Ba6PtAs2 (space group C2/m); r2SCAN+rVV10; magnetic moment per atom 0.00 μ_B/atom
SrLaZn (space group I4mm); r2SCAN; magnetic moment per atom 0.00 μ_B/atom
MnCo (space group P4/nmm); r2SCAN; magnetic moment per atom 0.00 μ_B/atom
Ba3Mg2Ga4 (space group C2/m); r2SCAN; magnetic moment per atom 0.00 μ_B/atom
Ca3NS (space group C2/c); r2SCAN; magnetic moment per atom 0.00 μ_B/atom
α-Li2IrO3; r2SCAN; magnetic moment per atom 0.00 μ_B/atom
K2Fe2Br7 (space group P-1); r2SCAN+U+rVV10; magnetic moment per atom 0.00 μ_B/atom
FeB-type LaSi (space group Pnma); r2SCAN; magnetic moment per atom 0.00 μ_B/atom
TlFe2SnCl8 (space group P1); r2SCAN+U+rVV10; magnetic moment per atom 0.00 μ_B/atom
Ba3MgAg (space group Cmcm); r2SCAN; magnetic moment per atom 0.00 μ_B/atom
La2ZnAl2 (space group C2/m); r2SCAN; magnetic moment per atom 0.00 μ_B/atom
LaTaN3 (space group C2/m); r2SCAN; magnetic moment per atom 0.00 μ_B/atom
KCr4VSe8 (space group P-1); r2SCAN; magnetic moment per atom 1.00 μ_B/atom
SrLaAl (space group Cmcm); r2SCAN; magnetic moment per atom 0.00 μ_B/atom
K6FeF12 (space group R-3); r2SCAN+U; magnetic moment per atom 0.11 μ_B/atom
C6ON2S4F (space group Cmc21); r2SCAN+rVV10; magnetic moment per atom 0.00 μ_B/atom